DFT results

Calculations on orthorhombic CaNiPtO4 in Imma with DFT-HSE06 yield a computed Eg of 2.6 eV.
Calculations on trigonal Ba3InZr2O9 in P-3m1 with DFT-r2SCAN yield an orbital-resolved DOS at EF for Ba 5d (eV⁻¹ per Ba atom) of 0.033, an orbital-resolved DOS at EF for In 5s (eV⁻¹ per In atom) of 0.001, an orbital-resolved DOS at EF for In 5p (eV⁻¹ per In atom) of 0.009, an orbital-resolved DOS at EF for Zr 4d (eV⁻¹ per Zr atom) of 0.011 and an orbital-resolved DOS at EF for O 2p (eV⁻¹ per O atom) of 0.77.
Calculations on trigonal MgAg3Zn8 in P3m1 with DFT-r2SCAN yield a density of states at the Fermi level of 0.20 per eV per atom.
With DFT-r2SCAN, we obtain for orthorhombic Fe3Co in Imma a Bader volume averaged over Fe sites of 11.4 Å³ and a Bader volume averaged over Co sites of 11.8 Å³.
Calculations on LaYPd2As2 in P-3m1 with DFT-r2SCAN yield a La 5d electron count per atom (filled states) of 2.0, an occupied La 5d band center relative to the Fermi level of -3.26 eV, a La 4f electron count per atom (filled states) of 0.2, an occupied La 4f band center relative to the Fermi level of -2.33 eV, an Y 4d electron count per atom (filled states) of 1.9 and an occupied Y 4d band center relative to the Fermi level of -3.37 eV.
With DFT-r2SCAN, we obtain for rhombohedral MgAg3In3 in R-3 a NN Ag–In separation of 2.77 Å and a NN Mg–Ag separation of 2.83 Å.
With DFT-r2SCAN, we obtain for orthorhombic LaCuSi2 in Cmcm a real part of the relative permittivity at 633 nm of -0.04 and an imaginary part of the dielectric function at 633 nm of 20.
With r2SCAN+rVV10, we obtain for monoclinic C17H10F5FeNO in P2_1 a C 2p electron count per atom (filled states) of 2.6, a centre of gravity of the occupied C 2p states with respect to the top of the valence band of -5.86 eV, an O 2p electron count per atom (filled states) of 4.6, a centre of gravity of the occupied O 2p states with respect to the top of the valence band of -5.88 eV, a F 2p electron count per atom (filled states) of 5.0 and a centre of gravity of the occupied F 2p states with respect to the top of the valence band of -7.40 eV.
With DFT-r2SCAN, we obtain for BaPt6Ga12 in R-3m an orbital-resolved DOS at EF for Ba 5d (eV⁻¹ per Ba atom) of 0.17, an orbital-resolved DOS at EF for Pt 5d (eV⁻¹ per Pt atom) of 0.15, an orbital-resolved DOS at EF for Ga 4s (eV⁻¹ per Ga atom) of 0.062 and an orbital-resolved DOS at EF for Ga 4p (eV⁻¹ per Ga atom) of 0.17.
Calculations on tetragonal Mo2Fe in I4/mcm with DFT-r2SCAN yield a Mo 4d electron count per atom (filled states) of 5.2, an occupied Mo 4d band center relative to the Fermi level of -2.46 eV, a Fe 3d electron count per atom (filled states) of 6.8 and an occupied Fe 3d band center relative to the Fermi level of -2.34 eV.
Calculations on Sc3CF3 in R-3 with r2SCAN+rVV10 yield a number of interstitial electrons per formula unit of 0.31.
With DFT-r2SCAN, we obtain for Ba2Ag3Zn2 in C2/m a σ_abs/V for a small spherical nanoparticle in water at λ = 400–700 nm of 26 μm²/μm³ and a σ_abs/V for a small spherical nanoparticle in water at λ = 700–1350 nm of 5.9 μm²/μm³.